First-principles data

Within r2SCAN, O trapped at a vacancy of Si in TaSi2 in P6222 (O next to 1 Si) is found to have a smallest ħω of the three localized O modes in a rigid host lattice of 38 meV, an O vibrational energy ħω (middle of three modes, frozen host lattice) of 45 meV and a highest of the three localised-mode energies of oxygen (frozen host) of 73 meV.
Within PBEsol, the step along [1-10] on the (110) surface of MoSi2 (C11b structure, unreconstructed, one layer high, from the vicinal (3 3 -2) surface with terraces 11.7 Å wide, lowest-energy edge termination in PBEsol at midway chemical potentials, whose least coordinated atom is Si with 5 neighbours, with 1 more Si atom per period than the crystal and its terraces would have, for the Mo atom with 9 neighbours within 3.13 Å) is found to have a displacement Δz from the ideal bulk site along the outward normal of the vicinal surface of -0.05 Å, a mean bond strain with respect to the bulk crystal of -1.0 % and an εd − EF (occupied states only) of -2.58 eV.
a polar o-phase (Pca21) HfO2 (011) film with 8 layers of metal ions and vacuum on both sides (polar axis c, with 1 × (O replaced by N on the positive face and H⁺ added on the negative face) per 37 Å² cell) was studied in r²SCAN+rVV10 (remark: not checked against measurements; the bare film is only metastable), where its total-energy change from the pristine slab per charge pair introduced at the surfaces, with NH3 as reactant and H2O as product (negative = exothermic) equals 0.284 eV.
Interstitial N next to a B-for-Al substitution (N_i–B_Al) in wurtzite aluminum nitride in P63mc (charge +2, spin 1/2, about Cs symmetry, nucleus: Al with 4 N at 1.85 to 1.90 Å, 2.6 Å from the atom with the most spin) was studied in DD-PBE0 on HSE06 geometries, where its quadrupole coupling constant CQ(²⁷Al) equals 7.41 MHz and its net unpaired spin inside the atomic Voronoi polyhedron equals 0.004 electrons.
Within HSE06//r²SCAN+rVV10, the 4H-SiC(000-1) surface with every top-layer C capped by one H, after 6.1 H per nm² are exchanged for F (0.98 nm² cell) (remark: a rebuilt layer, which a real surface needn't reach; on the hexagonally stacked one of this polytype's two terraces; r2SCAN+rVV10 missed its lab check on level shifts) is found to have a change in the vacuum level from the unmodified surface, with potentials aligned deep in the slab of 2.36 eV.
the product complex of the gas-phase reaction Mo(N(CH3)2)4 + SiH(NH2)3 → MoH(N(CH3)2)3 + Si(NH2)3(N(CH3)2) (singlet; second reactant: a molecular model of a hydride on nitride; surface modeled: silicon nitride) was studied in ωB97X-D3(BJ), where its molar entropy at 298 K and 1 bar referenced to the isolated reactants equals -186.2 J/(mol K), its length of the additional Mo-N bond between the two reactants equals 2.41 Å, its order of the additional molybdenum-nitrogen bond between the two reacting species from Mayer analysis equals 0.27 and its q_Hirshfeld (first reactant fragment) equals -0.04 e.
Within rev-vdW-DF2, an ordered monolayer of the phosphonic acid C18H39O3P (R-PO(OH)2 → RPO3H* + ½ H2, R = octadecyl) on adsorbate-free Nb(110) surface (3.72 molecules per nm², 2 per cell) (remark: not checked against measurements) is found to have an energy of reaction per attached molecule starting from the unfunctionalised substrate and the gas (negative if downhill) of -4.59 eV, a SAM formation energy per area vs the unfunctionalized surface and gas-phase precursor (favorable when negative) of -17.1 eV/nm² and a work function of the unfunctionalized surface of 4.69 eV.
Within optB86b-vdW on r²SCAN geometries, vacancy-mediated migration of Hf in trigonal diniobium nitride in P-31m (on Nb's site, paired with a vacancy of Nb) (remark: not checked against measurements; activation energies built on it missed their lab check) is found to have a migration barrier within the (001) plane of 3.09 eV, an upper bound on the migration barrier for three-dimensional diffusion of 3.63 eV and a peak energy of the highest impurity–vacancy exchange step, measured from the most strongly bound impurity–vacancy pair of 2.92 eV.
The band of the Hf-Cl stretch of Cl bonded to Hf (2 modes per cell) at the reacting site after the step O-HfCl3* + H2O2 → O-HfCl2(OOH)* + HCl (earlier: HfCl4 binds at O-H and loses Cl as HCl) on α-cristobalite SiO2(101) with 4.9 single silanols per nm² (1.6 nm² cell) was studied in rev-vdW-DF2 (remark: such values missed their lab check in r2SCAN+rVV10; the product may have lower forms; less sure, as it couples to atoms that were held), where its intensity-weighted harmonic frequency ΣI_iω_i/ΣI_i equals 347 cm⁻¹.
Within rev-vdW-DF2//r²SCAN+rVV10, the reaction Cl* + H* → HCl(g) (recombinative desorption) at two bonded surface atoms (Ga-Cl and As-H) on otherwise bare GaAs(110) (1.35 nm² cell) (remark: not checked against measurements) is found to have a reaction energy including product desorption of 1.12 eV, a ΔE(ads. products), pre-desorption reaction energy of 0.87 eV and a product desorption energy of 0.25 eV.
Y at the Cu(111)/β-Si3N4(0001) coincidence interface (one solute atom per 0.50 nm², matched at 9:1 surface cells, rotated by 0°, Si3N4 strained by -0.3% and -0.3%) was studied in PBEsol (remark: not checked against measurements; an idealized interface, with no sites tried inside the Si3N4), where its lowest segregation energy, referenced to a substitutional site in bulk Cu (negative values favour segregation) equals -2.12 eV.
Within r2SCAN, a Ga atom (neighbours O at 1.81, 1.87 and 1.87 Å; H at 1.56 Å; nearest metal Ga at 3.04 Å; 1.56 Å from the defect) at an O vacancy holding one H (charge -1; as H on metal; the missing O was bonded to 2 In and 2 Ga; nearest metals Ga at 1.8 Å, In at 2.3 Å, In at 2.6 Å, Ga at 3.4 Å and Ga at 3.5 Å) in amorphous indium gallium oxide with an atomic In:Ga ratio of 3:1 (remark: not checked against measurements; a learned potential made the glass; the structure isn't a minimum in HSE06; it may ionize in a larger cell; metals trap two of the electrons, and in HSE06 such forms are almost never as stable as charge +1; includes a lasting rearrangement of the glass; without the cell's charged background, about 0.2 eV higher per unit of positive charge; with the core hole its sign may differ) is found to have an initial-state Ga 1s core-level shift (CLS) from the mean Ga binding energy in the defect-free film of -0.03 eV and an initial-state contribution to the Ga 1s binding energy shift, referenced to the same atom with no defect present of 0.08 eV.
The etch step *GaF + HF(g) → *GaF-F + H (on 1 N) (HF splitting its H-F bond) on GaN(10-10), with one F on each top Ga and one H on each top N (0.99 nm² cell) was studied in r²SCAN+rVV10 (remark: the saddle covers only a later part of the step), where its Ga-F distance at the transition state (a bond that the reaction forms) equals 1.96 Å, its scissile F–H bond length in the transition structure equals 1.11 Å and its lower bound on the magnitude of the TS imaginary frequency equals 661 cm⁻¹.
The reaction Si-O + CH3OH → Si-OCH3 + H-O of one molecule with one Si-O bond in borophosphosilicate glass with three B and two P to 14 Si (modelled as Si28B6P4O75) (at the bond with the lowest transition state found) was studied in r²SCAN on r²SCAN+rVV10 geometries (remark: barely checked against measurements; the glass is a bond-switching model; probably about 0.2 eV too low, to judge by coupled cluster on molecules; a higher saddle may lie on the way), where its activation barrier ΔE‡ referenced to the molecule's most stable precursor state at the bond equals 0.66 eV.
Within RPBE, an adsorbed Sb 3-mer on O-modified Ru(0001) (2×2 adlayer, θ = 1/4, hcp threefold sites) (lowest form found, unreacted with the surface) (remark: the same calculation in r2SCAN+rVV10 missed its lab check; rests on an intact structure that is metastable against reacting with the surface) is found to have an E_(N−1) + E1 − EN (adsorbed clusters and isolated adatom) of 0.02 eV.
Within dielectric-dependent r²SCAN hybrid on r²SCAN geometries, interstitial H at the perfect screw dislocation in cubic zinc telluride in F-43m (Burgers vector 1/2⟨110⟩, line along ⟨110⟩, lowest core structure found, one defect per 17.3 Å of line) (remark: the same calculation in r2SCAN missed its lab check in Si) is found to have a segregation energy from the bulk (charge state +1) to the dislocation core (charge state -1), Fermi level at mid-gap, sign chosen so that positive means attraction of 1.69 eV.
Within ωB97X-D3(BJ), the product complex of the vapor-phase ligand redistribution Nb(CH3)3Cl2 + BH3 → NbH(CH3)2Cl2 + BH2CH3 (singlet) is found to have a distance between the Nb and C atoms whose bond is broken in the reaction of 3.81 Å, a niobium-carbon bond order from Mayer analysis for the bond that the reaction breaks of 0.00, a distance between the B and H atoms whose bond is broken in the reaction of 1.28 Å, a boron-hydrogen bond order from Mayer analysis for the bond that the reaction breaks of 0.60, a Nb-H bond distance (bond that forms during the reaction) of 1.96 Å and a Mayer bond order (MBO) of the Nb–H bond created during the reaction of 0.33.
An Al vacancy next to a Ga-for-Al substitution (V_Al–Ga_Al) in θ-aluminum oxide in C2/m (charge -2, spin 1/2, on the Al site with 4 O at a mean 1.77 Å and the Al site with 4 O at a mean 1.77 Å, about C1 symmetry, nucleus: Al with 6 O at 1.85 to 2.02 Å, 1.9 Å from the atom with the most spin) was studied in HSE06, where its quadrupole coupling constant CQ(²⁷Al) equals 3.21 MHz, its nuclear quadrupole coupling asymmetry η equals 0.28, its net unpaired spin inside the atomic Voronoi polyhedron equals -0.005 electrons, its PAW-sphere s spin population of the atom equals -0.003 electrons, its site-projected net spin of p character (PAW sphere) equals -0.005 electrons and its d-projected spin magnetization within the atom's PAW sphere equals -0.001 electrons.
Within PBEsol on HSE06 geometries, a Si-for-In substitution next to a Mo-for-In substitution (Si_In–Mo_In) in cubic indium(III) oxide (charge +2, spin 1, on the In site with 6 O at a mean 2.19 Å and the In site with 6 O at a mean 2.19 Å, about C1 symmetry, nucleus: In with 6 O at 2.16 to 2.33 Å, 3.41 Å from the atom with the most spin) is found to have a ¹¹⁵In nuclear quadrupole coupling constant of 169 MHz and a net unpaired spin inside the atomic Voronoi polyhedron of 0.013 electrons.
Within LDA, tetragonal (P42/nmc) HfO2 with Be on 3.12% of the cation sites and compensating vacancies on 1.56% of the O sites (clamped to the polar phase's (111) plane at -2% biaxial strain, in its own lowest orientation, one quasi-random Hf31BeO63 cell) (remark: the same calculation in r2SCAN+rVV10 missed its lab check; the tetragonal cell is distorted, and is tetragonal only on average) is found to have a relative energy with respect to the ferroelectric Pca2_1 film of -12.9 meV per formula unit.
the reaction Ti(N(CH3)2)3(Cp)* → Ti(CH3NCH2)(N(CH3)2)2(Cp)* + H* on Si-terminated C54-TiSi2(111) precovered with 2.8 (Cp) per nm² (1.82 nm² cell) was studied in harmonic transition-state theory on optB88-vdW//rev-vdW-DF2 (remark: the same calculation in rev-vdW-DF2 missed its lab check on clean surfaces' barriers; may be too fast, as any rise to the separated fragments isn't counted), where its log10(k1/s⁻¹), forward step, T = 200 °C equals 2.5, its log10(k1/s⁻¹), forward step, T = 300 °C equals 4.1, its log10(k1/s⁻¹), forward step, T = 400 °C equals 5.2 and its log10(sr) at 300 °C, with sr the reactive sticking coefficient without blocking by the layer equals -6.1.
Within RPBE on r²SCAN geometries, the Co interstitial (Co_i) in cubic trinickel silicide in Pm-3m (remark: not checked against measurements) is found to have a solution energy of Co relative to bulk Co of 3.49 eV.
layered hexagonal AlN with Si donors on 6.25% of the cation sublattice and compensating metal-site vacancies on 2.08% of it, flat layers imposed (clamped to the wurtzite phase's (0001) plane at +3% biaxial strain, one quasi-random Al44Si3N48 cell) was studied in PBEsol (remark: not checked against measurements), where its cell parameter a equals 3.197 Å and its lattice parameter c equals 4.261 Å.
Within harmonic transition-state theory on r²SCAN+rVV10//rev-vdW-DF2, SiHCl3* dissociation to SiHCl2* and Cl* on the Ni/Si-terminated NiSi(111) surface at a preadsorbed CO coverage of 8.6 nm⁻² (1.16 nm² cell) (remark: the same calculation in rev-vdW-DF2 missed its lab check on clean surfaces' barriers; the surface itself rearranges; the barrier may be too high, as the path starts above the reactants' lowest state; the layer rearranges into a higher form than its reference, and a lower one may exist; further bonds break past the saddle) is found to have a log10(k1/s⁻¹), forward step, T = 200 °C of -15.1, a log10(k1/s⁻¹), forward step, T = 300 °C of -10.3 and a log10(k1/s⁻¹), forward step, T = 400 °C of -6.9.